Formula  Space group  Case  Method  Result  observed
Mg6La4CdAg  Fmm2  -  r²SCAN  formation enthalpy -0.17 eV per atom  -
2H-WTe2  -  uniaxially strained by -0.8% along [0001]  HSE  computed band-gap energy 1.23 eV  WTe2 (1T', 6-layer polytype): band gap = 0.06 eV (quantum spin Hall monolayer on bilayer graphene/6H-SiC, scanning tunneling spectroscopy)